- polar orthorhombic (Pca21) ZrO2 with Y on 6.25% of the cation sites and Nb on 6.25% of the cation sites, (001) film at 0% biaxial strain, one quasi-random Zr28Y2Nb2O64 cell, uniform polarization reversal with the polar and spacer layers swapping roles: r²SCAN+rVV10 saddle-point volume per cation site 34.13 Å3, theoretical bandgap energy (at the transition state) 3.69 eV
- ZrO₂ in the tetragonal P42/nmc structure with Sc replacing 6.25% of the cations, charge-balanced by vacancies on 1.56% of the O sites, εxx = εyy = -3% referred to the polar phase's (111) plane, this phase's own lowest-energy orientation, one SQS realization, Zr₃₀Sc₂O₆₃: r²SCAN+rVV10 (remark: the tetragonal cell is distorted, and is tetragonal only on average) cell volume per cation 33.89 Å3, average in-plane stress (positive = tensile, negative = compressive) -0.9 GPa